inverse spinel Zn2SnO4 (space group P4122), substitutional Gd on the Sn site (GdSn) by DD-RSH-CAM (remark: a charge may not be stable; the host's gap may be too wide; this method missed its lab check; 4f levels left out) -> transition level above valence band (0/-1) 1.90 eV, transition level below conduction band (0/-1) 2.88 eV
Hf1 O2 (space group Pca21), H–Ti complex (H_i–Ti_Hf), most stable configuration of each charge state by r2SCAN meta-GGA (remark: not checked against measurements) -> transition level above valence band (0/-2) 3.49 eV, pressure coefficient of the transition level's height above the valence band (0/-2) 11 meV/GPa, pressure coefficient of the transition level's depth below the conduction band (0/-2) 0 meV/GPa
ordered Hf0.5Zr0.5O2 (space group P21), K interstitial defect (K_i), ordered alloy by r2SCAN with HSE06 band edges + a polaron self-interaction correction (remark: a lower state may be missing; the carriers may be the host's own; the host's gap may be too narrow; the carriers probably lie mostly on the host's atoms) -> transition level above valence band (+1/0) 4.54 eV, transition level below conduction band (+1/0) 1.17 eV
interstitial Rh in amorphous Si4O5N2, cell average, taking the minimum-energy configuration from each cell by HSE06 on r2SCAN geometries (remark: not checked against measurements; a learned potential made the glass; an electronic state is unsure; inside a band) -> transition level above valence band (+3/+2) -0.58 eV
wurtzite GaN (space group P63mc), As on N's site next to Ca on Ga's site, in its lowest form at each charge by HSE06 hybrid DFT (remark: its two charges lie on unlike sites or axes; not checked against measurements) -> transition level above valence band (+1/0) 0.76 eV, pressure coefficient of the transition level's height above the valence band (+1/0) 3 meV/GPa, pressure coefficient of the transition level's depth below the conduction band (+1/0) 35 meV/GPa
monoclinic ZrO2 (space group P21/c), substitutional Pd on the Zr site (PdZr), net spin moment: 1 μB for charge -1, 0 μB for charge -2, metastable defect configuration for charge -2 by HSE06 hybrid DFT -> transition level above valence band (-1/-2) 3.16 eV, transition level below conduction band (-1/-2) 2.13 eV
ordered Mg0.25Zn0.75Se (space group P-43m), Mo interstitial defect (Mo_i), ordered alloy by HSE06 hybrid DFT (remark: a lower state may be missing; less sure for a partly filled d or f shell; the host's gap may be too narrow; this method missed its lab check) -> transition level above valence band (+3/+2) 0.68 eV, transition level below conduction band (+3/+2) 1.95 eV, transition level above valence band (+2/+1) 1.53 eV, transition level below conduction band (+2/+1) 1.11 eV, transition level above valence band (+1/0) 2.34 eV, transition level below conduction band (+1/0) 0.30 eV
alpha-Al2O3 (space group R-3c), Mg on Al's site next to Mg on Al's site, in its lowest form at each charge by HSEsol (remark: the spin is unsure; not checked against measurements) -> transition level above valence band (+1/0) 0.14 eV, pressure coefficient of the transition level's height above the valence band (+1/0) -8 meV/GPa, pressure coefficient of the transition level's depth below the conduction band (+1/0) 58 meV/GPa
ordered Mg0.125Zn0.875Se (space group F-43m), substitutional C on the Se site (CSe), ordered alloy, 16e site, 3 Zn + 1 Mg neighbours at a mean 2.47 Å by HSE06 hybrid DFT (remark: a charge may not be stable; the host's gap may be too narrow) -> transition level above valence band (+2/+1) 0.18 eV, transition level below conduction band (+2/+1) 2.31 eV, transition level above valence band (+1/0) 0.46 eV, transition level below conduction band (+1/0) 2.04 eV, transition level above valence band (0/-1) 0.57 eV, transition level below conduction band (0/-1) 1.92 eV
zinc-blende SiGe (space group F-43m), B on Ge's site next to a vacancy of Ge, an ordered alloy, net spin 0 μB at charge -1 and 1 μB at charge -2, in a metastable form at charge -1 by r2SCAN meta-GGA (remark: the same atoms are lower as another defect; the spin is unsure; the pair isn't bound at some charges; this method missed its lab check) -> transition level above valence band (-1/-2) 0.44 eV, transition level below conduction band (-1/-2) 0.33 eV
quartz-type GeO2, Y–N complex (YGe–NO), most stable configuration of each charge state by r2SCAN meta-GGA (remark: the pair may not be bound; not checked against measurements) -> transition level above valence band (-1/-2) 2.56 eV, pressure coefficient of the transition level's height above the valence band (-1/-2) -84 meV/GPa, pressure coefficient of the transition level's depth below the conduction band (-1/-2) 125 meV/GPa
ordered Ga0.5Al0.5Sb (space group P-4m2), Na interstitial defect (Na_i), ordered alloy by r2SCAN+rVV10 with HSE06 band edges + a hydrogenic model with r2SCAN's band mass (remark: a lower state may be missing; spin-orbit coupling matters here, and is left out) -> transition level above valence band (+1/0) 1.08 eV, transition level below conduction band (+1/0) 0.01 eV
cassiterite (SnO2), substitutional Pd on the Sn site (PdSn), most stable configuration of each charge state by HSEsol (remark: not checked against measurements) -> transition level above valence band (+1/0) 0.20 eV, pressure coefficient of the transition level's height above the valence band (+1/0) 2 meV/GPa, pressure coefficient of the transition level's depth below the conduction band (+1/0) 52 meV/GPa
InAl3As4 (space group P-43m), Ni on Al's site, an ordered alloy by HSE06 hybrid DFT (remark: less sure for a partly filled d or f shell; this method missed its lab check) -> transition level above valence band (0/-1) 0.24 eV, transition level below conduction band (0/-1) 1.91 eV, transition level above valence band (-1/-2) 1.76 eV, transition level below conduction band (-1/-2) 0.39 eV
cubic In3AlAs4 (space group No. 215), bismuth on the aluminum site, atomically ordered alloy by r2SCAN+rVV10 with HSE06 band edges (remark: spin-orbit coupling matters here, and is left out) -> transition level above valence band (+1/0) 0.65 eV, transition level below conduction band (+1/0) 0.39 eV
β-Si3N4 (space group P63/m), O–Hf complex (O_i–Hf_Si), most stable configuration of each charge state by r2SCAN meta-GGA (remark: not checked against measurements) -> transition level above valence band (0/-2) 1.61 eV, pressure coefficient of the transition level's height above the valence band (0/-2) 2 meV/GPa, pressure coefficient of the transition level's depth below the conduction band (0/-2) 12 meV/GPa
4H-SiC, substitutional Zn on the Si site (ZnSi), h configuration on the Si sublattice, M(q = -1) = 1 μ_B, M(q = -2) = 0 μ_B by HISS (remark: this method missed its lab check) -> transition level above valence band (-1/-2) 1.52 eV, transition level below conduction band (-1/-2) 2.16 eV
ordered Mg0.5Zn0.5O (space group Pmc21), substitutional Rh on the Mg site (RhMg), ordered alloy by G0W0@r2SCAN + r2SCAN relaxation energies (remark: less sure for a partly filled d or f shell; an unsure finite-size correction; the host's gap may be too narrow; not converged with the cell's size; not checked against measurements) -> transition level above valence band (+3/+2) 0.67 eV
alpha-quartz SiO2 (space group P3221), H–vacancy complex (H_i–V_Si), total spin moment of 0 μB in the -1 charge state and 1 μB in the -2 charge state by r2SCAN meta-GGA (remark: one charge is never the lowest (negative U); this method missed its lab check) -> transition level above valence band (-1/-2) 3.43 eV, transition level below conduction band (-1/-2) 3.18 eV
diamond cubic Si (space group Fd-3m), N–C complex (N_i–C_Si), total spin moment of 0 μB in the +1 charge state and 1 μB in the 0 charge state by HISS (remark: this method missed its lab check) -> transition level above valence band (+1/0) 0.63 eV, transition level below conduction band (+1/0) 0.80 eV
Al3 N4 Y1 (space group Cm), substitutional Be on the Al site (BeAl), alloy with ordered site occupancy, 2a crystallographic site with 4 adjacent nitrogen atoms, 1.92 Å away on average by r2SCAN with HSE06 band edges (remark: the host's gap may be too narrow; this method missed its lab check) -> transition level above valence band (0/-1) 1.25 eV, transition level below conduction band (0/-1) 2.46 eV
B1 N1 (space group F-43m), missing N atom (VN), total spin moment of 0 μB in the +3 charge state and 1 μB in the +2 charge state by HSE06 hybrid DFT -> transition level above valence band (+3/+2) 0.49 eV, transition level below conduction band (+3/+2) 5.30 eV
zincblende GaAs (space group F-43m), vacancy–C complex (VAs–CAs), net spin moment: 0 μB for charge 0, 1 μB for charge -1, metastable defect configuration for charge 0 by r2SCAN meta-GGA (remark: one charge is never the lowest (negative U); this method missed its lab check) -> transition level above valence band (0/-1) 0.84 eV, transition level below conduction band (0/-1) 0.12 eV
Al7BN8 (space group Cm), interstitial Pd, an ordered alloy by r2SCAN with HSE06 band edges (remark: a lower state may be missing; less sure for a partly filled d or f shell; a charge may not be stable; an unsure finite-size correction; the host's gap may be too narrow) -> transition level above valence band (+4/+2) 0.28 eV, transition level below conduction band (+4/+2) 4.81 eV